[PBEsol ΔSCF on r²SCAN+rVV10 geometries] dried amorphous SiO2, with strained, exposed Si and 1.4 free OH per nm², surface Si atom (bonded to 3 O, and to O of the adsorbate; 1.5 Å below the adsorbate-free surface's top heavy atom) beside reacted HCOOH (split into CHO2 (on Si) and H (on O)), coverage 0.69 per nm² (remark: its lab check passed, but had no case like this; one small patch, and a learned potential made the glass; the surface is metastable, as it has a lower form; other products may be lower): core-level Si 2p3/2 binding energy (from the vacuum level of the adsorbate-free surface, calibrated to one measured line) = 109.09 eV, core-level Si 2p3/2 binding-energy shift (relative to the substrate's own line) = 0.52 eV
[HSE06 ΔSCF on r²SCAN+rVV10 geometries] (2×1)-reconstructed Si(100) surface with one Si–OH and one Si–H per dimer, all Si–OH on the same side of the row, surface Si atom (bonded to O and 2 Si, and to C of the adsorbate; 1.4 Å below the adsorbate-free surface's top heavy atom) beside reacted C2H4 (inserted into a surface Si-Si bond), adsorbed at an areal density of 0.85/nm² (remark: other products may be lower): core-level Si 2p3/2 binding energy (from the vacuum level of the adsorbate-free surface, calibrated to one measured line) = 104.76 eV, core-level Si 2p3/2 binding-energy shift (relative to the substrate's own line) = 1.07 eV
[r²SCAN ΔSCF on r²SCAN+rVV10 geometries] β-Si3N4(0001) with 6.0 Cl and 6.0 NH per nm², surface Si atom (bonded to 4 N; 3.2 Å below the surface's top heavy atom; one of 9 alike) (remark: its lab check passed, but had no case like this): core-level Si 2p3/2 binding energy (from the vacuum level, calibrated to one measured line) = 106.93 eV
[RPBE ΔSCF on r²SCAN+rVV10 geometries] bare CoSi2(111), ending in a Si-Co-Si trilayer, Si atom (in C8H21N2Si; bonded to H and 2 N, and to Co of the surface) of reacted SiH2(NEt2)2 (split into C8H21N2Si (on Co and Si) and H (on Co)), coverage 0.91 per nm² (remark: its lab check passed, but had no case like this; other products may be lower): core-level Si 2p3/2 binding energy (from the Fermi level, calibrated to one measured line) = 100.90 eV, core-level Si 2p3/2 binding-energy shift (relative to the substrate's own line) = 1.41 eV